{"compound": "Ga2SbBr", "space_group": "P-6m2", "system": "on the lattice of Ga2SbCl", "method": "LDA", "density of states within about 0.2 eV of the Fermi energy [states/eV per atom]": 0.239}
{"compound": "NiSi", "space_group": "Pmmn", "system": "+2.4% uniaxial strain along [010], other dimensions held", "method": "r²SCAN", "minimum optical phonon frequency ω_min at the Γ point (imaginary modes negative) [cm-1]": 169.8}
{"compound": "Se2Sn", "system": "isolated sheet", "method": "LDA", "minimum optical phonon frequency ω_min at the Γ point (imaginary modes negative) [cm-1]": 113.8}
{"compound": "Co3Pd3Sb2", "space_group": "P4mm", "method": "LDA", "mean atomic volume [Å3/atom]": 13.7}
{"compound": "Fe2MnPd4Pt5", "space_group": "#25", "system": "+2% uniaxial strain parallel to [010]", "method": "r²SCAN", "net magnetic moment μ [μB per atom]": 1.16}
{"compound": "PdAsSe", "space_group": "Immm", "system": "at 10 GPa", "observed": "PdAsSe (kalungaite, Pa-3) at ambient pressure: density 7.59 g/cm³ (calculated from X-ray cell, natural mineral)", "method": "PBE+D3(BJ)", "unit-cell parameter a [Å]": 3.600, "unit-cell parameter b [Å]": 5.323, "unit-cell parameter c [Å]": 10.37, "crystallographic density D_x [g/cm^3]": 8.704, "mean nearest-neighbour (NN) spacing [Å]": 2.587, "minimum first-shell distance around Pd [Å]": 2.581}
{"compound": "ordered Ta0.5Nb0.5MoS4", "space_group": "#44", "system": "under biaxial strain of +2% in the (010) plane, other dimensions fixed", "method": "GFN1-xTB (tight binding)", "density of states within about 0.4 eV of the Fermi energy [states/eV per atom]": 0.432, "strain energy per atom [meV/atom]": 7.809, "mean in-plane stress σ_∥ (positive = tensile) [GPa]": 3.429}
{"compound": "BiLiTe2", "space_group": "#166", "method": "r²SCAN", "shear modulus (VRH average) [GPa]": 18.96, "polycrystalline Young's modulus (Hill) [GPa]": 47.48, "elastic stiffness coefficient c11 [GPa]": 64.52, "elastic stiffness coefficient c12 [GPa]": 19.81, "elastic stiffness coefficient c13 [GPa]": 18.25}
{"compound": "NbVO5", "space_group": "Cm", "method": "PBEsol", "minimum first-shell distance around Nb [Å]": 1.784}
{"compound": "CdO2Sn", "space_group": "#99", "system": "fixed MgSnO2 cell", "method": "HSE06@PBE", "calculated energy gap [eV]": 1.05}
{"compound": "O7Sb2Si", "space_group": "#176", "method": "HSE06@PBE", "calculated min. direct gap [eV]": 3.465}
{"compound": "Ni2NCl", "space_group": "P-4m2", "method": "PET-OMat-S (machine-learned potential)", "formation enthalpy [eV atom⁻¹]": 0.04}